First-principles data

* Hg4AsI5 in Cmce: r2SCAN + SOC spin-orbit-induced spin splitting in the valence band 0.00 meV, k-linear spin-splitting coefficient of the valence band 0.00 eV Å, conduction-band spin splitting 0.00 meV, spin-splitting parameter α of the conduction band 0.00 eV Å
* Cs2ZnGeS4 in #70: r2SCAN + SOC spin-orbit-induced spin splitting in the valence band 0.00 meV, k-linear spin-splitting coefficient of the valence band 0.00 eV Å, conduction-band spin splitting 0.00 meV, spin-splitting parameter α of the conduction band 0.00 eV Å
* FeTiTe in F-43m: r2SCAN + SOC spin-orbit-induced spin splitting in the valence band 0.00 meV, conduction-band spin splitting 0.00 meV
* Nb2S9 in P-1: r2SCAN + SOC spin-orbit-induced spin splitting in the valence band 0.00 meV, k-linear spin-splitting coefficient of the valence band 0.00 eV Å, conduction-band spin splitting 0.00 meV, spin-splitting parameter α of the conduction band 0.00 eV Å
* HSCl7 in #2: r2SCAN + SOC spin-orbit-induced spin splitting in the valence band 0.00 meV, k-linear spin-splitting coefficient of the valence band 0.00 eV Å, conduction-band spin splitting 0.00 meV, spin-splitting parameter α of the conduction band 0.00 eV Å
* NaMo6Cl13 in #2: r2SCAN + SOC spin-orbit-induced spin splitting in the valence band 0.00 meV, k-linear spin-splitting coefficient of the valence band 0.00 eV Å, conduction-band spin splitting 0.00 meV, spin-splitting parameter α of the conduction band 0.00 eV Å
* InPaGe2O8 in #119: r2SCAN + SOC spin-orbit-induced spin splitting in the valence band 0.00 meV, conduction-band spin splitting 71 meV
* KNbWO6 in Ima2: r2SCAN + SOC spin-orbit-induced spin splitting in the valence band 3 meV, conduction-band spin splitting 180 meV
* LiCa2IO6 in #148: r2SCAN + SOC spin-orbit-induced spin splitting in the valence band 0.00 meV, k-linear spin-splitting coefficient of the valence band 0.00 eV Å, conduction-band spin splitting 0.00 meV, spin-splitting parameter α of the conduction band 0.00 eV Å
* NaHgCl3 in Pnma: r2SCAN + SOC spin-orbit-induced spin splitting in the valence band 0.00 meV, k-linear spin-splitting coefficient of the valence band 0.00 eV Å, conduction-band spin splitting 0.00 meV, spin-splitting parameter α of the conduction band 0.00 eV Å
* Ba2InO3Br in #129: r2SCAN + SOC spin-orbit-induced spin splitting in the valence band 0.00 meV, k-linear spin-splitting coefficient of the valence band 0.00 eV Å, conduction-band spin splitting 0.00 meV, spin-splitting parameter α of the conduction band 0.00 eV Å
* TlSnBr2F in #11: r2SCAN + SOC spin-orbit-induced spin splitting in the valence band 0.00 meV, k-linear spin-splitting coefficient of the valence band 0.00 eV Å, conduction-band spin splitting 0.00 meV, spin-splitting parameter α of the conduction band 0.00 eV Å
* La11Mn3C18 in R-3: r2SCAN + SOC spin-orbit-induced spin splitting in the valence band 0.00 meV, k-linear spin-splitting coefficient of the valence band 0.00 eV Å, conduction-band spin splitting 0.00 meV, spin-splitting parameter α of the conduction band 0.00 eV Å
* InMoO4F in #12: r2SCAN + SOC spin-orbit-induced spin splitting in the valence band 0.00 meV, k-linear spin-splitting coefficient of the valence band 0.00 eV Å, conduction-band spin splitting 0.00 meV, spin-splitting parameter α of the conduction band 0.00 eV Å
* C11H11CdNO5 in #2: r2SCAN + SOC spin-orbit-induced spin splitting in the valence band 0.00 meV, k-linear spin-splitting coefficient of the valence band 0.00 eV Å, conduction-band spin splitting 0.00 meV, spin-splitting parameter α of the conduction band 0.00 eV Å
* C12H17FN2O3 in P-1: r2SCAN + SOC spin-orbit-induced spin splitting in the valence band 0.00 meV, k-linear spin-splitting coefficient of the valence band 0.00 eV Å, conduction-band spin splitting 0.00 meV, spin-splitting parameter α of the conduction band 0.00 eV Å
* Y2SiI2 in #166: r2SCAN + SOC spin-orbit-induced spin splitting in the valence band 0.00 meV, k-linear spin-splitting coefficient of the valence band 0.00 eV Å, conduction-band spin splitting 0.00 meV, spin-splitting parameter α of the conduction band 0.00 eV Å
* Y4Ge3S12 in #161: r2SCAN + SOC spin-orbit-induced spin splitting in the valence band 0.00 meV, conduction-band spin splitting 2 meV
* CaAl2Se4 in #125: r2SCAN + SOC spin-orbit-induced spin splitting in the valence band 0.00 meV, k-linear spin-splitting coefficient of the valence band 0.00 eV Å, conduction-band spin splitting 0.00 meV, spin-splitting parameter α of the conduction band 0.00 eV Å
* Mg2AlO2(BO3) in #55: r2SCAN + SOC spin-orbit-induced spin splitting in the valence band 0.00 meV, k-linear spin-splitting coefficient of the valence band 0.00 eV Å, conduction-band spin splitting 0.00 meV, spin-splitting parameter α of the conduction band 0.00 eV Å
* Ba3SiS5 in #140: r2SCAN + SOC spin-orbit-induced spin splitting in the valence band 0.00 meV, k-linear spin-splitting coefficient of the valence band 0.00 eV Å, conduction-band spin splitting 0.00 meV, spin-splitting parameter α of the conduction band 0.00 eV Å
* Rb3Sc3HfS8 in #166: r2SCAN + SOC spin-orbit-induced spin splitting in the valence band 0.00 meV, k-linear spin-splitting coefficient of the valence band 0.00 eV Å, conduction-band spin splitting 0.00 meV, spin-splitting parameter α of the conduction band 0.00 eV Å
* RbCdSbBr6 in #149: r2SCAN + SOC spin-orbit-induced spin splitting in the valence band 35 meV, conduction-band spin splitting 370 meV
* Bi3O3(AsO4) in #160: r2SCAN + SOC spin-orbit-induced spin splitting in the valence band 11 meV, k-linear spin-splitting coefficient of the valence band 0.14 eV Å, conduction-band spin splitting 370 meV
* antiperovskite Li3HTe: r2SCAN + SOC spin-orbit-induced spin splitting in the valence band 0.00 meV, k-linear spin-splitting coefficient of the valence band 0.00 eV Å, conduction-band spin-orbit splitting Δ_SO 0.018 eV, conduction-band spin splitting 0.00 meV, spin-splitting parameter α of the conduction band 0.00 eV Å
* Ca2B2O5 (dicalcium diborate) in #14: r2SCAN + SOC spin-orbit-induced spin splitting in the valence band 0.00 meV, k-linear spin-splitting coefficient of the valence band 0.00 eV Å, conduction-band spin splitting 0.00 meV, spin-splitting parameter α of the conduction band 0.00 eV Å
* BaAs2S4 in #1: r2SCAN + SOC spin-orbit-induced spin splitting in the valence band 10 meV, conduction-band spin splitting 25 meV
* Ca6Br5Cl7 in Amm2: r2SCAN + SOC spin-orbit-induced spin splitting in the valence band 0.00 meV, k-linear spin-splitting coefficient of the valence band 0.05 eV Å, conduction-band spin splitting 0.00 meV
* BNH3F3 in #61: r2SCAN + SOC spin-orbit-induced spin splitting in the valence band 0.00 meV, k-linear spin-splitting coefficient of the valence band 0.00 eV Å, conduction-band spin splitting 0.00 meV, spin-splitting parameter α of the conduction band 0.00 eV Å
* AuRhF6 in #12: r2SCAN + SOC spin-orbit-induced spin splitting in the valence band 0.00 meV, k-linear spin-splitting coefficient of the valence band 0.00 eV Å, conduction-band spin splitting 0.00 meV, spin-splitting parameter α of the conduction band 0.00 eV Å
* FrReO4 in I41/a: r2SCAN + SOC spin-orbit-induced spin splitting in the valence band 0.00 meV, k-linear spin-splitting coefficient of the valence band 0.00 eV Å, conduction-band spin splitting 0.00 meV, spin-splitting parameter α of the conduction band 0.00 eV Å
* NaSbO2F2 in #14: r2SCAN + SOC spin-orbit-induced spin splitting in the valence band 0.00 meV, k-linear spin-splitting coefficient of the valence band 0.00 eV Å, conduction-band spin splitting 0.00 meV, spin-splitting parameter α of the conduction band 0.00 eV Å